Calculated properties

Task: estimate the r2SCAN meta-GGA result for the beta-Nb$_2$C (20-21) surface (P-31m, no. 162).
Answer: E$_{surf}$ 2.96 J/m2

Q: What does r2SCAN meta-GGA give for a (0001) slab of AlNi₂Tb (P6₃/mmc) (non-spin-polarized)?
A: The E$_{surf}$ is 1.42 J/m2.

Q: What does r2SCAN meta-GGA give for the tetragonal ZnInGeAs$_3$ (110) surface (I-42d, no. 122)?
A: The E$_{surf}$ is 0.63 J/m2.

Task: estimate the DFT (PBEsol) result for the hexagonal Hf$_2$GeN (10-10) surface (P6$_3$/mmc, no. 194).
Answer: E$_{surf}$ 1.64 J/m2

Q: What does r2SCAN+rVV10 give for the (110) surface of MgIn2GeN4 (Pc) (remark: may be polar)?
A: The E$_{surf}$ is 1.83 J/m2.

Q: What does r2SCAN+rVV10 give for a (211)-oriented surface of tetragonal SnTe$_2$ (tin telluride) (I4/mcm, no. 140)?
A: The E$_{surf}$ is 0.29 J/m2.

Task: estimate the r2SCAN+rVV10 result for the monoclinic LiSiF$_5$ (110) surface (C2/c, no. 15).
Answer: E$_{surf}$ 0.30 J/m2

Q: What does r2SCAN meta-GGA give for the tetragonal Ca-Pd-Bi compound CaPd$_6$Bi (112) surface (P4/mmm, no. 123)?
A: The E$_{surf}$ is 1.08 J/m2.